[HSE12] Lu4C2SSe (P-6m2, #187): mean atomic volume = 18 Å3/atom